Computed values

We ran DFT-HSE06 on the La_{Zr}-Sc_{Zr} complex in monoclinic ZrO2 (charge -1, spin 1/2, about C1 symmetry, nucleus: Zr with 7 O at 2.03 to 2.35 Å, 3.84 Å from the atom with the most spin) (remark: this charge is never the stable one; the isotropic part lacks core polarization) and found that its Zr-91 spin-dipolar hyperfine constant A_dip (A∥ = A_iso + 2A_dip) is -2.39 MHz.